First-principles data

Crystal & Space group & Theory & Result \\
\hline
triclinic Al$_2$CuLiSeTe$_3$ & P1 & HSE06 & average distance from Li to its 4 nearest neighbors 2.671 Å \\
Li3H3I2ClBr3 & Cm & PBEsol & average distance from Li to its 4 nearest neighbors 2.572 Å \\
monoclinic VLiNa$_2$S$_2$Se$_2$ & P2 & r²SCAN & average distance from Li to its 4 nearest neighbors 2.497 Å; average distance from Na to its 4 nearest neighbors 2.848 Å \\